crystal  symmetry  method  bulk modulus B0 [GPa]
Ruddlesden-Popper Sr₃Hf₂O₇  Cmc2₁  r²SCAN  143